Computed values

Formula  Symmetry  Case  Functional  Remark  Electron affinity [eV]  experiment
Mn2GeBr6  C2/m  sheet, 2 layers  LDA+U  -  3.7  -
Mo2S2SeTe  #12  2D form, 1L  r2SCAN+rVV10  doubtful  3.7  -
Ba4SbBr5(110) surface  #12  4.7 Å thick  HSE06  -  2.6  -
InGaS2  #186  2D form, 3-layer  r2SCAN+D4  doubtful  5.1  -
Sn4PtS9Se  #8  2D form, 1L  rVV10  doubtful  5.3  -
CaOCl  -  2D form  r²SCAN  -  4.2  -
CsSnSb  C2/m  (110) surface, 8.4 Å film  r2SCAN+SOC  -  3.1  -
CdInPSe  -  (11-20) film, about 8 Å thick (on the ordered crystal's own axes)  HSE06  -  3.8  -
Cu2CrS4  #111  2D form, 2-layer  HISS  -  4.8  -
HgB2C8N8  #164  2D form, 1L  LDA  -  4.9  -
Zr3S3Se2Te  #8  2D form, 1L  r2SCAN+D3(BJ)  -  5.1  -
Al2MoO6(001) surface  #136  17.1 Å thick  HSE06  -  3.6  -
InAlSe2(100) surface  #140  4.1 Å thick  PBEsol  -  5.3  -
KAg3Te2  C2/m  (110) surface, 4.3 Å film  PBEsol+D3(BJ)  -  2.4  -
TiGeO4  -  (100) film, about 9 Å thick (on the ordered crystal's own axes), with Sn for the outermost Ti  HSE12s+SOC  -  4.3  -
polar orthorhombic hafnium oxide(110) surface  #29  3.6 Å thick  r²SCAN  -  1.9  HfO2 (phase not stated): electron affinity = 2.5 eV
wolframite-type FeMoO4  P2/c  (001) surface, 4.9 Å film  HISS  doubtful: this k-mesh is coarse for a metal  4.0  -
KMg2Cd2As3(11-20) surface  #166  11.0 Å thick  SOGGA  -  3.7  -
strontium nickelate(001) surface  #62  5.3 Å thick  r²SCAN  -  5.2  -
strontium selenite(100) surface  #62  18.7 Å thick  PBEsol  -  2.0  -
InGaAs2(100) surface  #115  10.4 Å thick  AM05  -  3.9  -
MgMn2F6(0001) surface  #148  10.1 Å thick  HSE06  -  2.7  -
TeAsCl  -  V_Cl^0 in a sheet, 36-atom supercell  HSE06  doubtful  5.3  -
Li3AcBi2(11-20) surface  #164  9.5 Å thick  r²SCAN  -  2.8  -
RhTaO4(001) surface  #13  5.1 Å thick  HSE12s  -  4.9  -
RbBeCl3(010) surface  #36  20.6 Å thick  r²SCAN  -  1.2  -
Ga2Al3As3Sb2(100) surface  #44  4.1 Å thick  LDA  -  4.0  -
MgCdS2  R3m  (11-20) surface, 10.2 Å film  HSE06  -  3.5  -
sodium nickel oxide(010) surface  #14  4.5 Å thick  r2SCAN+rVV10  -  4.1  -
LaPSe(110) surface  #62  10.3 Å thick  r²SCAN  -  3.2  -
Y2SSeH2(11-20) surface  #164  9.4 Å thick  WC  -  3.0  -
Cd2SnGeAs4(100) surface  #82  12.0 Å thick  r²SCAN  -  4.1  -